Simulation summary

According to GW (G0W0 from r2SCAN), Sr4Bi2O (I4mm) has a calculated least direct gap of 2.03 eV, a quasiparticle weight at valence top of 0.78, a quasiparticle weight at conduction bottom of 0.78, a calculated band gap with spin-orbit coupling of 1.41 eV and a calculated least direct gap with spin-orbit coupling of 1.52 eV. At the HSE level, Ba3In2TeO9 (Immm) shows a calculated least direct gap of 1.96 eV, a calculated band gap with spin-orbit coupling of 1.96 eV and a calculated least direct gap with spin-orbit coupling of 1.96 eV.